We ran r2SCAN+rVV10 and r2SCAN on Au2BaSiS4 (I222) (remark: signs depend on the cell's orientation) and found that its piezoelectric matrix element e14 (stress-charge form) is 0.12 C/m2, its piezoelectric matrix element e25 (stress-charge form) is -0.14 C/m2 and its piezoelectric matrix element e36 (stress-charge form) is -0.11 C/m2. We ran r2SCAN+rVV10 and r2SCAN on TeS (P2_12_12_1) (remark: signs depend on the cell's orientation) and found that its piezoelectric matrix element e14 (stress-charge form) is 0.12 C/m2, its piezoelectric matrix element e25 (stress-charge form) is -0.07 C/m2 and its piezoelectric matrix element e36 (stress-charge form) is -0.09 C/m2. We ran r2SCAN+U and PBEsol+U on MnTiVSe4 (Cm) (remark: signs depend on the cell's orientation) and found that its piezoelectric matrix element e31 (stress-charge form) is -0.19 C/m2, its piezoelectric matrix element e32 (stress-charge form) is -0.27 C/m2, its piezoelectric matrix element e33 (stress-charge form) is 0.17 C/m2 and its piezoelectric matrix element e35 (stress-charge form) is 0.36 C/m2. We ran r2SCAN on BPSe4 (I-4) (remark: signs depend on the cell's orientation) and found that its piezoelectric matrix element e14 (stress-charge form) is -0.08 C/m2, its piezoelectric matrix element e15 (stress-charge form) is 0.07 C/m2, its piezoelectric matrix element e31 (stress-charge form) is -0.01 C/m2 and its piezoelectric matrix element e36 (stress-charge form) is 0.02 C/m2. When ZnSrB2O5 (C2) is calculated with r2SCAN (remark: signs depend on the cell's orientation), the piezoelectric matrix element e34 (stress-charge form) is 0.20 C/m2 and the piezoelectric matrix element e36 (stress-charge form) is -0.34 C/m2. We ran r2SCAN on In4Sn3O12 (indium tin oxide) (P1) (remark: signs depend on the cell's orientation) and found that its piezoelectric matrix element e11 (stress-charge form) is 0.20 C/m2, its piezoelectric matrix element e12 (stress-charge form) is 0.17 C/m2, its piezoelectric matrix element e13 (stress-charge form) is 0.18 C/m2, its piezoelectric matrix element e14 (stress-charge form) is -0.09 C/m2, its piezoelectric matrix element e15 (stress-charge form) is 0.00 C/m2 and its piezoelectric matrix element e16 (stress-charge form) is 0.01 C/m2. We ran r2SCAN+rVV10 and r2SCAN on BiSr4PO (I4mm) (remark: signs depend on the cell's orientation) and found that its piezoelectric matrix element e15 (stress-charge form) is -0.09 C/m2, its piezoelectric matrix element e31 (stress-charge form) is -0.08 C/m2 and its piezoelectric matrix element e33 (stress-charge form) is 0.49 C/m2. We ran r2SCAN on BiGeF5 (P1) (remark: signs depend on the cell's orientation) and found that its piezoelectric matrix element e31 (stress-charge form) is 0.04 C/m2, its piezoelectric matrix element e32 (stress-charge form) is 0.43 C/m2, its piezoelectric matrix element e33 (stress-charge form) is 0.80 C/m2, its piezoelectric matrix element e34 (stress-charge form) is -0.09 C/m2, its piezoelectric matrix element e35 (stress-charge form) is -0.38 C/m2 and its piezoelectric matrix element e36 (stress-charge form) is -0.21 C/m2. When Ga2ZnTeSe3 (P1) is calculated with r2SCAN+rVV10 and r2SCAN (remark: signs depend on the cell's orientation), the piezoelectric matrix element e21 (stress-charge form) is 0.01 C/m2, the piezoelectric matrix element e22 (stress-charge form) is 0.02 C/m2, the piezoelectric matrix element e23 (stress-charge form) is 0.00 C/m2, the piezoelectric matrix element e24 (stress-charge form) is 0.00 C/m2, the piezoelectric matrix element e25 (stress-charge form) is -0.06 C/m2 and the piezoelectric matrix element e26 (stress-charge form) is 0.01 C/m2. We ran r2SCAN on In2Cu2SiS6 (Cc) (remark: signs depend on the cell's orientation) and found that its piezoelectric matrix element e31 (stress-charge form) is 0.05 C/m2, its piezoelectric matrix element e32 (stress-charge form) is 0.15 C/m2, its piezoelectric matrix element e33 (stress-charge form) is -0.44 C/m2 and its piezoelectric matrix element e35 (stress-charge form) is -0.07 C/m2. When Hg2CuBS4 (I-4) is calculated with r2SCAN (remark: signs depend on the cell's orientation), the piezoelectric matrix element e14 (stress-charge form) is -0.61 C/m2, the piezoelectric matrix element e15 (stress-charge form) is -0.01 C/m2, the piezoelectric matrix element e31 (stress-charge form) is -0.13 C/m2 and the piezoelectric matrix element e36 (stress-charge form) is 0.22 C/m2. When Ba6Ni5O15 (R32) is calculated with PBEsol+U (remark: signs depend on the cell's orientation), the piezoelectric matrix element e11 (stress-charge form) is 0.22 C/m2 and the piezoelectric matrix element e14 (stress-charge form) is 0.04 C/m2. When CuBa2Ge2O7 (P-42_1m) is calculated with r2SCAN and HSE06 (remark: signs depend on the cell's orientation), the piezoelectric matrix element e14 (stress-charge form) is 0.28 C/m2 and the piezoelectric matrix element e36 (stress-charge form) is -0.05 C/m2. We ran r2SCAN on ordered Hf0.875Zr0.125O2 (P1) (remark: signs depend on the cell's orientation) and found that its piezoelectric matrix element e11 (stress-charge form) is -0.50 C/m2, its piezoelectric matrix element e12 (stress-charge form) is -1.52 C/m2, its piezoelectric matrix element e13 (stress-charge form) is -1.28 C/m2, its piezoelectric matrix element e14 (stress-charge form) is 0.01 C/m2, its piezoelectric matrix element e15 (stress-charge form) is -0.02 C/m2 and its piezoelectric matrix element e16 (stress-charge form) is -0.07 C/m2. When CrP2O7 (P21) is calculated with r2SCAN+U and HSE06 (remark: signs depend on the cell's orientation), the piezoelectric matrix element e14 (stress-charge form) is 0.03 C/m2, the piezoelectric matrix element e16 (stress-charge form) is -0.25 C/m2, the piezoelectric matrix element e21 (stress-charge form) is 0.10 C/m2, the piezoelectric matrix element e22 (stress-charge form) is -0.04 C/m2, the piezoelectric matrix element e23 (stress-charge form) is 0.38 C/m2 and the piezoelectric matrix element e25 (stress-charge form) is 0.08 C/m2. When RhSi2O(PO4)3 (P321) is calculated with r2SCAN (remark: signs depend on the cell's orientation), the piezoelectric matrix element e11 (stress-charge form) is 0.02 C/m2 and the piezoelectric matrix element e14 (stress-charge form) is 0.02 C/m2. When NiCo4VS8 (nickel cobalt vanadium sulfide) (R3m) is calculated with r2SCAN+U and HSE06 (remark: signs depend on the cell's orientation), the piezoelectric matrix element e31 (stress-charge form) is -0.02 C/m2, the piezoelectric matrix element e32 (stress-charge form) is 0.22 C/m2, the piezoelectric matrix element e33 (stress-charge form) is -0.28 C/m2 and the piezoelectric matrix element e35 (stress-charge form) is 0.16 C/m2. When hexagonal Al4SiC4 is calculated with r2SCAN (remark: signs depend on the cell's orientation), the piezoelectric matrix element e15 (stress-charge form) is 0.02 C/m2, the piezoelectric matrix element e31 (stress-charge form) is -0.07 C/m2 and the piezoelectric matrix element e33 (stress-charge form) is -0.34 C/m2. We ran r2SCAN on ordered Mg0.2Zn0.8Se (P3m1) (remark: signs depend on the cell's orientation) and found that its piezoelectric matrix element e15 (stress-charge form) is 0.09 C/m2, its piezoelectric matrix element e22 (stress-charge form) is 0.05 C/m2, its piezoelectric matrix element e31 (stress-charge form) is 0.09 C/m2 and its piezoelectric matrix element e33 (stress-charge form) is -0.08 C/m2. When MgV5O12 (magnesium vanadium oxide) (P1) is calculated with r2SCAN+U and HSE06 (remark: signs depend on the cell's orientation), the piezoelectric matrix element e11 (stress-charge form) is -0.07 C/m2, the piezoelectric matrix element e12 (stress-charge form) is -0.18 C/m2, the piezoelectric matrix element e13 (stress-charge form) is -0.07 C/m2, the piezoelectric matrix element e14 (stress-charge form) is -0.05 C/m2, the piezoelectric matrix element e15 (stress-charge form) is 0.17 C/m2 and the piezoelectric matrix element e16 (stress-charge form) is -0.10 C/m2. We ran r2SCAN on Ag2MgSnS4 (P-42m) (remark: signs depend on the cell's orientation) and found that its piezoelectric matrix element e14 (stress-charge form) is -0.27 C/m2 and its piezoelectric matrix element e36 (stress-charge form) is -0.29 C/m2. We ran r2SCAN on VZn2IO7 (Pc) (remark: signs depend on the cell's orientation) and found that its piezoelectric matrix element e11 (stress-charge form) is 0.30 C/m2, its piezoelectric matrix element e12 (stress-charge form) is -0.05 C/m2, its piezoelectric matrix element e13 (stress-charge form) is -0.36 C/m2, its piezoelectric matrix element e15 (stress-charge form) is -0.53 C/m2, its piezoelectric matrix element e24 (stress-charge form) is -0.43 C/m2 and its piezoelectric matrix element e26 (stress-charge form) is 0.18 C/m2. We ran r2SCAN+rVV10 and r2SCAN on In2TeS2 (I4_1md) (remark: signs depend on the cell's orientation) and found that its piezoelectric matrix element e15 (stress-charge form) is -0.11 C/m2, its piezoelectric matrix element e31 (stress-charge form) is -0.14 C/m2 and its piezoelectric matrix element e33 (stress-charge form) is 0.20 C/m2. When EuLiPSe4 (Ama2) is calculated with PBEsol+U (remark: signs depend on the cell's orientation), the piezoelectric matrix element e15 (stress-charge form) is 0.41 C/m2, the piezoelectric matrix element e24 (stress-charge form) is -0.30 C/m2, the piezoelectric matrix element e31 (stress-charge form) is 0.70 C/m2, the piezoelectric matrix element e32 (stress-charge form) is -0.57 C/m2 and the piezoelectric matrix element e33 (stress-charge form) is -0.12 C/m2.